DFT results

AsCd2O6Y (#146) was studied in r²SCAN, where its mean atomic volume equals 12 A^3/atom.
Within LDA, Mg3Zr (P-6m2) is found to have a mean atomic volume of 21 A^3/atom.
Within PBEsol, BaMgP2Sr (#36) is found to have a mean atomic volume of 28 A^3/atom.
ErAlO3 (R-3c) was studied in PBEsol+U+D4, where its mean atomic volume equals 10 A^3/atom.